Task: estimate the optB86b-vdW result for NbTaSe (P4/nmm, no. 129).
Answer: E_form -0.54 eV per atom

Q: What does r²SCAN+rVV10, from the optical spectrum give for SnBa (Pm-3m, no. 221)?
A: The intraband plasma energy ħω_p is 5.15 eV.

Task: estimate the r²SCAN+D4 result for AuBiSeBr2 (Cmcm, no. 63).
Answer: calculated band gap E_g 0.84 eV

Q: What does r²SCAN, of the electrons alone, at long wavelengths give for LuRb2CsF6 (P21/c, no. 14)?
A: The real part of the refractive index is 1.433 and the Δn is 0.007.

Q: What does HSE06 give for thortveitite-type magnesium pyroarsenate (C2/m, no. 12)?
A: The calculated direct band gap is 5.56 eV.

Task: estimate the r²SCAN result for Pd2O3F2 (C2/m, no. 12).
Answer: average volume per atom 11.2 Å³ per atom

Task: estimate the r²SCAN result for Pd3LuB (Pm-3m, no. 221).
Answer: D_calc 10.90 g/cm3, energy relative to competing phases 165 meV/atom, energy of cohesion 5.19 eV per atom and electronic DOS g(E_F) 0.43 per eV per atom

Q: What does r²SCAN give for LiBaVO4 (I-4)?
A: The magnetization M is 0.00 μB per atom.

Task: estimate the PBEsol result for KAgI2 (I4/mcm).
Answer: calculated direct band gap 2.49 eV and calculated energy gap including spin-orbit interaction 2.23 eV

Q: What does rev-vdW-DF2 give for lead chloride iodide (P4/nmm, no. 129)?
A: The calculated direct band gap is 2.65 eV.

Task: estimate the HSE06 result for TlK3F4 (Pm-3m, no. 221).
Answer: D_calc 4.07 g/cm3

Q: What does r²SCAN+rVV10 give for BiBaTlCl6 (P3, no. 143)?
A: The calculated direct band gap is 3.32 eV.

Q: What does HSE06 give for ZnBaCl4 (Pnna, no. 52)?
A: The calculated band gap E_g is 6.27 eV.

Task: estimate the r²SCAN result for ZnZrB2O6 (R-3, no. 148).
Answer: effective mass of electrons 4.98 m_0

Task: estimate the r²SCAN+rVV10 result for TiCa2S4 (Pnma, no. 62).
Answer: E_form -2.00 eV per atom

Q: What does r²SCAN+D4 give for hafnium nitride chloride (R-3m, no. 166)?
A: The m*_DOS,e is 3.12 m_0, the minimum interband spacing to the next-higher band over near-edge electron states is 1.24 eV, the electron effective mass in the lightest direction is 0.60 m_0, the splitting between the lowest and next conduction bands at the conduction band minimum is 1.27 eV, the hole density-of-states effective mass is 1.30 m_0 and the minimum splitting between the top two valence bands near the VBM is 1.41 eV.